[LDA on r2SCAN+rVV10 geometries] N substituting for O at the 180° domain wall on (100) in ferroelectric orthorhombic (Pca2_1) ZrO2, with the tetragonal pattern reversed and the polar layers in register, charge -1, defect at (0.25, 0.25, 0.25) of the non-polar parent's cell, 4-fold O site, one defect per 51 Å² of wall, wall moving with oxygen crossing the cation plane (remark: not checked against measurements; uncorrected for its images' field, which can attract the wall): barrier for the wall to step through the defect (easier direction) = 0.057 eV, barrier for the wall to step through the defect (harder direction) = 0.200 eV, highest overall climb for the wall to pass the defect (easier direction) = 0.252 eV, highest overall climb for the wall to pass the defect (harder direction) = 0.254 eV
[RPBE//rev-vdW-DF2] COOH adsorbed on Mo(110) precovered with 7.1 F per nm², 1.12 nm² cell (remark: the same calculation in rev-vdW-DF2 missed its lab check on clean surfaces): formation energy (against H2O(g), CH4(g) and H2(g)) = 1.99 eV, change in adsorption energy from the clean surface (positive if weaker) = 0.45 eV
[DD-RSH-CAM] fluorite CeO2, Ta at an interstitial site (remark: a lower state may be missing; spin-orbit coupling matters here, and is left out; less sure for a partly filled d or f shell; r2SCAN misplaces the host's 4f levels; an unsure finite-size correction; this method missed its lab check): transition level above valence band (+5/+3) = 2.94 eV, transition level below conduction band (+5/+3) = 2.20 eV
[LDA on r2SCAN+rVV10 geometries] Sc in place of Hf at the 180° domain wall on (100) in polar orthorhombic (Pca21) HfO2, with the tetragonal pattern kept and the polar layers in register, charge -1, defect at (0, 0, 0) of the non-polar parent's cell, one defect per 51 Å² of wall (remark: not checked against measurements; uncorrected for its images' field, which can attract the wall): size of its energy difference between the two domains = 0.002 eV
[RPBE + defect scattering theory] orthorhombic HfAl (Cmcm), off-center C on the Al site (remark: not checked against measurements): residual resistivity in the dilute limit (averaged over directions) = 45.8 μΩ cm per at.%
[PBE0-D3(BJ)//ωB97X-D3(BJ)] gaseous ReI, name: rhenium monoiodide (remark: a ground state's spin is unsure): electronic energy of the quintet relative to the septet = 0.36 eV
[HSE06 on r2SCAN geometries] amorphous In-Ga-Zn oxide (In:Ga:Zn = 1:3:2), O atom (bonded to 3 Ga; 3.94 Å from the defect) at an O vacancy holding two H (charge +2; as one H on metal and a hydroxyl; the missing O was bonded to 1 Ga and 3 Zn; nearest metals Ga at 1.7 Å, Zn at 2.1 Å, Zn at 2.2 Å, Zn at 2.7 Å and Ga at 3.0 Å) (remark: such values missed their lab check; a learned potential made the glass; includes a lasting rearrangement of the glass): quadrupole coupling C_Q of ¹⁷O = 3.93 MHz
[DD-r2SCAN] zinc-blende SiGe (F-43m), B on Si's site next to a vacancy of Ge, an ordered alloy, net spin 0 μB at charge -1 and 1 μB at charge -2 (remark: the same atoms are lower as another defect; the spin is unsure; the pair isn't bound at some charges; other motions may carry the capture; the carrier changes its orbital on the way; such barriers missed their lab check, and real ones can be far lower): Marcus capture barrier (hole capture at charge -2) = 0.77 eV
[r2SCAN+rVV10] amorphous hydrogenated silicon carbide (a-SiC:H) containing 42 at.% hydrogen (Si40C44H60 model), reaction Si-Si + NH3 → Si-NH2 + H-Si of one molecule with one Si-Si bond, at one 2.33 Å bond picked as typical, with the attacked Si bonded to 1 H, 1 C and 2 Si, and the leaving Si to 3 C and 1 Si at angles of 99°, 103° and 114° to the bond, at the transition state (remark: the glass is a bond-switching model): imaginary wavenumber with the rest of the glass held still = 1309 cm-1, distance from the attacked Si to the leaving Si = 2.64 Å, distance from the attacked Si to the molecule's N = 1.84 Å, distance from the molecule's N to the transferred H = 1.31 Å, distance from the leaving Si to the transferred H = 1.80 Å
[transition-state theory on r2SCAN+rVV10] Zn2SiO4 in non-crystalline form, reaction Si-O + H2O → Si-OH + H-O of one molecule with one Si-O bond, for a representative 1.65 Å bond between the Si under attack (bound to 4 O) and the leaving-group O (bound to 1 Si and 2 Zn, at 117° and 134° to the bond) (remark: not checked against measurements; a learned potential made the glass; other bonds change too; the search is unsure in glasses with a metal; the highest of 2 saddles; includes the molecule's move from another atom, where it may react more easily; rough, as the saddle's unstable mode wasn't resolved; no tunnelling or back reaction): log10 of the rate constant in s⁻¹ (once the molecule is beside the bond, 400 °C) = -3.2, log10 of the rate constant in s⁻¹ (once the molecule is beside the bond, 900 °C) = 3.8
[DFT-r2SCAN] polar o-HfO2 with 3.12% of the cations replaced by Sn, σ = 0, Hf31SnO64 SQS (one configuration), homogeneous P reversal through P4_2/nmc (remark: the same calculation in r2SCAN+rVV10 missed its lab check; real films switch at far lower fields): intrinsic coercive field from the path's steepest slope (forward) = 17.8 MV/cm, intrinsic coercive field from the path's steepest slope (backward) = 20.5 MV/cm
[r2SCAN with semicore states] amorphous In-Ga-Zn oxide (In:Ga:Zn = 1:2:1), O atom (bonded to 1 In and 2 Ga at 1.83 to 2.16 Å), defect-free, quenched sample 3 (remark: such values missed their lab check; a learned potential made the glass): quadrupole coupling C_Q of ¹⁷O = 5.32 MHz
[r2SCAN + T-matrix and Boltzmann transport] c-Si, F at a substitutional site, neutral defect with 1 unpaired electron, F moves off the site, effectively an interstitial with an adjacent vacancy (remark: this method missed its lab check; leaves out scattering by the defect's spin or reorientation; rough, as its spin state depends on the k-points; rough, as an atom is too loosely held to be harmonic): lattice thermal conductivity at 300 K (1e17 defects/cm³) = 163 W/(m K), lattice thermal conductivity at 300 K (1e18 defects/cm³) = 152 W/(m K), lattice thermal conductivity at 300 K (1e19 defects/cm³) = 111 W/(m K), lattice thermal conductivity at 300 K (1e20 defects/cm³) = 48.0 W/(m K)
[DD-PBE0 + transition-state theory with r2SCAN prefactors] O-vacancy defect in a-In-Ga-Zn-O of metal composition In:Ga:Zn = 5:1:6 (atomic), averaged over samples (remark: a learned potential made the glass; not checked against measurements): activation energy of the defect's diffusivity (charge +2, 100 to 400 °C) = 1.24 eV
[r2SCAN with semicore states] amorphous InGaZnO4, O atom (bonded to 1 In, 2 Ga and 1 Zn at 1.83 to 2.31 Å), defect-free, quenched sample 8 (remark: such values missed their lab check; a learned potential made the glass): quadrupole coupling C_Q of ¹⁷O = -1.99 MHz
[RPBE//r2SCAN+rVV10] hydroxylated α-cristobalite SiO2(101) with 4.9 single silanols per nm², reaction B-O-H* + HfCl4 → B-O-HfCl3* + HCl (next cycle's ligand exchange; following O-H* + BCl3 → O-BCl2* + HCl and then O-BCl2* + H2O → O-BCl(OH)* + HCl and then O-BCl(OH)* + H2O → O-B(OH)2* + HCl; the grafted B is bonded to one O of the surface), 1.63 nm² simulation cell (remark: not checked against measurements): adsorption energy before reaction (negative if bound) = 0.14 eV, reaction energy (from the separated reactants to the separated products) = 0.41 eV, reaction energy (from the separated reactants to the separated products, at the best site found) = 0.34 eV, reaction energy (from the separated reactants to the adsorbed products, before desorption) = 0.52 eV, desorption energy of the gaseous product = -0.10 eV